Computed values

According to r2SCAN, Al on N's site in wurtzite AlN (P63mc) (in its lowest form at each charge) (remark: not checked against measurements) has a relaxation volume of the defect with charge +1, electron chemical potential at the VBM of 18.3 Å^3, a relaxation volume for q = +1, EF at the CBM of 25.0 Å^3, a gradient of formation energy against tensile biaxial strain, (001) plane, charge +1, p-type limit (EF at VBM) of -267 meV/% and a slope of defect formation energy vs. tensile strain, uniaxial stress along [100], charge +1, Fermi level at the valence band edge of -95 meV/%.
At the RPBE level, silver at the molybdenum position in alpha-molybdenum disilicide (remark: not checked against measurements) shows a relaxation volume of 6.7 Å^3, a formation energy sensitivity to equibiaxial tensile strain in the (001) plane, ∂E_form/∂ε of -168 meV/% and a dE_f/dε (uniaxial stress ∥ [100], tensile ε > 0) of -64 meV/%.
At the HSEsol level, fluorine at the oxygen position in monoclinic hafnium oxide (in its lowest form at each charge) (remark: not checked against measurements) shows a relaxation volume of the defect with charge 0 of 2.8 Å^3.
According to PBEsol, Ta on Sc's site in L12 Al3Sc (Pm-3m) (remark: not checked against measurements) has a relaxation volume of -6.8 Å^3, a formation energy sensitivity to equibiaxial tensile strain in the (001) plane, ∂E_form/∂ε of 61 meV/% and a dE_f/dε (uniaxial stress ∥ [100], tensile ε > 0) of 25 meV/%.
According to r2SCAN, chlorine diffusing interstitially in purple plague (AuAl₂) (No. 225) (at the highest saddle for diffusion in three dimensions, Cl next to 3 Al and 2 Au, host Al displaced off the lattice sites) (remark: rough, from a coarse k-mesh) has a relaxation volume of 23.0 Å^3.
According to r2SCAN (VASP), N_Sb at the ISF on the (111) plane in indium antimonide (InSb) (No. 216) (charge 0) has a V_rel (far from the fault) of -54.3 Å^3.
According to HSE06, oxygen at the phosphorus position in cubic gallium phosphide (in its lowest form at each charge) (remark: not checked against measurements) has a relaxation volume of the defect with charge -1, electron chemical potential at the VBM of -15.7 Å^3, a relaxation volume for q = -1, EF at the CBM of -12.6 Å^3, a lowest (most negative or least positive) strain derivative of the formation energy among defect orientations, (001) biaxial tension, charge state -1, Fermi level at the valence band maximum of 40 meV/%, a max. slope of formation energy vs. (001) biaxial tensile strain across orientational variants of the defect, q = -1, EF = VBM of 215 meV/%, a lowest slope of formation energy vs. tensile strain among defect orientations, uniaxial stress along [110], charge -1, Fermi level at the valence band maximum of -24 meV/% and a max ∂E_form/∂ε for [110] uniaxial stress, tension positive, maximum taken over orientations, charge state q = -1, εF = VBM of 112 meV/%.
At the r2SCAN level, hydrogen diffusing interstitially in vanadium (V) (No. 229) (at the highest saddle for diffusion in three dimensions, H next to 5 V) (remark: run without spin, though r2SCAN would give the crystal moments; rough, from a coarse k-mesh) shows a relaxation volume of 2.6 Å^3.
At the HSE06 level, an aluminum interstitial defect in sinoite (disilicon dinitride oxide) (in the lowest form on its migration path) (remark: not checked against measurements) shows a relaxation volume of the defect with charge +1, electron chemical potential at the VBM of 10.1 Å^3 and a relaxation volume for q = +1, EF at the CBM of 19.4 Å^3.
At the RPBE level, Au on Al's site in θ-CuAl2 (I4/mcm) (remark: not checked against measurements) shows a relaxation volume of 1.7 Å^3, a formation energy sensitivity to equibiaxial tensile strain in the (001) plane, ∂E_form/∂ε of -50 meV/% and a dE_f/dε (uniaxial stress ∥ [100], tensile ε > 0) of -16 meV/%.
According to r2SCAN, rhenium at the gallium position in monoclinic gallium oxide (in its lowest form at each charge) (remark: not checked against measurements) has a relaxation volume of the defect with charge +2, electron chemical potential at the VBM of 4.3 Å^3 and a relaxation volume for q = +2, EF at the CBM of 18.7 Å^3.
According to r2SCAN, carbon at the silicon position in scandium monosilicide (ScSi) (No. 63) has a defect relaxation volume (192-site supercell) of -14.7 Å^3, a d_min(defect–Si) of 2.07 angstrom, an off-center displacement of the C defect atom of 0.27 angstrom and a Q_Bader(C), defect atom of -2.27 e.
At the r2SCAN (VASP) level, Ge on Al's site at the intrinsic stacking fault on (111) in Al (Fm-3m) shows a V_rel (far from the fault) of 1.7 Å^3.
At the r2SCAN level, Al on Si's site next to interstitial Ni in diamond cubic Si (Fd-3m) (in its lowest form at each charge) shows a relaxation volume of the defect with charge 0 of 10.8 Å^3, a minimum dE_f/dε over defect orientations for biaxial tensile strain in the (001) plane, charge state 0 of -99 meV/%, an upper bound over defect orientations of the formation energy change per unit tensile biaxial strain in the (001) plane, defect charge 0 of -48 meV/%, a strain derivative of the defect formation energy for uniaxial stress along [110] (tensile strain positive), charge state 0, minimum over defect orientations of -60 meV/% and a highest slope of formation energy vs. tensile strain among defect orientations, uniaxial stress along [110], charge 0 of 19 meV/%.
According to PBEsol, a boron interstitial defect in bixbyite yttrium oxide (in the lowest form on its migration path) (remark: a rival form or path lies close; not checked against measurements) has a relaxation volume of the defect with charge +3, electron chemical potential at the VBM of 12.0 Å^3 and a relaxation volume for q = +3, EF at the CBM of 24.3 Å^3.
According to PBEsol, a defect pair of a missing aluminum atom and silicon at the aluminum position in alpha-alumina (No. 167) (in the lowest form on its migration path) (remark: not checked against measurements) has a relaxation volume of the defect with charge -2, electron chemical potential at the VBM of 2.3 Å^3 and a relaxation volume for q = -2, EF at the CBM of -14.1 Å^3.
According to r2SCAN, a vacancy of Be next to interstitial H in wurtzite BeO (P63mc) (in its lowest form at each charge) (remark: not checked against measurements) has a relaxation volume of the defect with charge +1, electron chemical potential at the VBM of 3.0 Å^3, a relaxation volume for q = +1, EF at the CBM of 10.9 Å^3, a gradient of formation energy against tensile biaxial strain, (001) plane, charge +1, p-type limit (EF at VBM) of -12 meV/%, a lowest slope of formation energy vs. tensile strain among defect orientations, uniaxial stress along [100], charge +1, Fermi level at the valence band maximum of -14 meV/% and a max ∂E_form/∂ε for [100] uniaxial stress, tension positive, maximum taken over orientations, charge state q = +1, εF = VBM of 14 meV/%.
At the RPBE level, a defect pair of a titanium vacancy and a substitutional zirconium atom in hexagonal close-packed titanium (in the lowest form on its migration path) (remark: a rival form or path lies close; the same calculation in PBEsol missed its lab check) shows a relaxation volume of -1.0 Å^3.
According to HSE06, a nitrogen interstitial defect in 4H-silicon carbide (No. 186) (in its lowest form at each charge) (remark: not checked against measurements) has a relaxation volume of the defect with charge -1, electron chemical potential at the VBM of 10.5 Å^3, a relaxation volume for q = -1, EF at the CBM of 10.2 Å^3, a gradient of formation energy against tensile biaxial strain, (001) plane, charge -1, p-type limit (EF at VBM) of -364 meV/%, a lowest slope of formation energy vs. tensile strain among defect orientations, uniaxial stress along [100], charge -1, Fermi level at the valence band maximum of -221 meV/% and a max ∂E_form/∂ε for [100] uniaxial stress, tension positive, maximum taken over orientations, charge state q = -1, εF = VBM of 10 meV/%.
According to r2SCAN, a helium interstitial defect in titanium disilicide (TiSi₂) (No. 70) (most stable site, He next to 1 Ti and 2 Si, host Si displaced off the lattice sites) (remark: rough, from a coarse k-mesh) has a relaxation volume of 11.0 Å^3.
According to HSE06, a defect pair of a hydrogen interstitial defect and aluminum at the germanium position in rutile germanium dioxide (in its lowest form at each charge) (remark: not checked against measurements) has a relaxation volume of the defect with charge 0 of 2.1 Å^3, a biaxial strain coefficient of the formation energy, (001) plane, tensile strain positive, charge state q = 0 of -60 meV/%, a strain derivative of the defect formation energy for uniaxial stress along [100] (tensile strain positive), charge state 0, minimum over defect orientations of -51 meV/% and a highest slope of formation energy vs. tensile strain among defect orientations, uniaxial stress along [100], charge 0 of 18 meV/%.
According to PBEsol, a missing silicon atom in fluorite-type cobalt disilicide (remark: not checked against measurements) has a relaxation volume of -5.1 Å^3, a formation energy sensitivity to equibiaxial tensile strain in the (001) plane, ∂E_form/∂ε of 48 meV/% and a dE_f/dε (uniaxial stress ∥ [100], tensile ε > 0) of 15 meV/%.
At the r2SCAN level, the V_N–O complex in titanium nitride (TiN) (No. 225) (O next to 6 Ti) (remark: rough, from a coarse k-mesh) shows a relaxation volume of 1.3 Å^3.
According to r2SCAN, a missing molybdenum atom in pentamolybdenum trisilicide (Mo₅Si₃) (No. 140) (the 16k Mo site) has a defect relaxation volume (192-site supercell) of -3.7 Å^3 and a vacancy-to-nearest-Si distance of 2.41 angstrom.